First-principles data

## Cd$_3$GeTe$_4$ in Pm$\bar{3}$m
r²SCAN results
ΔH$_f$: -0.3 eV atom⁻¹